Simulation summary

According to rev-vdW-DF2, atomic H adsorbed on Mo(110) precovered with 1.7 PhMe per nm² (slab cell with a surface area of 1.75 nm²) (remark: this method missed its lab check on clean surfaces; the search may have missed a lower arrangement of the layer; the clean surface's cell may differ in width) has a change in adsorption energy from the clean surface (positive if weaker) of -0.02 eV.
According to rev-vdW-DF2, CH2OH on ruthenium(10-15) with a Me-amd precoverage of 2.4 per nm² (1.69 nm² cell, Me-amd: N,N'-dimethylacetamidinate) (remark: this method missed its lab check on clean surfaces; the clean surface's cell may differ in width) has a change in adsorption energy from the clean surface (positive if weaker) of 0.50 eV.
At the RPBE//rev-vdW-DF2 level, CHOH on Cl-precovered Rh(211) (5.6 Cl/nm²) (slab cell with a surface area of 1.07 nm²) (remark: the same calculation in rev-vdW-DF2 missed its lab check on clean surfaces; an adsorbed state may be short-lived) shows a change in adsorption energy from the clean surface (positive if weaker) of 0.66 eV.